Crystal, System, Theory, Remark, NQCC C_Q for ¹⁷O [MHz]
a-InGaZnO4 obtained at a quenching rate of 270 K ps⁻¹, "O atom (bonded to 1 In and 2 Zn at 1.93 to 2.17 Å), melt-quench model no. 4, without defects", HSE06 on r²SCAN geometries, such values missed their lab check; a learned potential made the glass, -3.31